RbNaTiO3 (C2/c) by DD-r2SCANH with spin-orbit coupling -> calculated band gap 7.0 eV
NO2Cl (P21) by DFT-HSE06 -> calculated band gap 4.7 eV